θ-aluminum oxide, point defect N_O, defect charge +2, O site with CN = 3, C1 point symmetry; HSE06 at r²SCAN's lattice; length of the defect's N-O bond 1.371 Å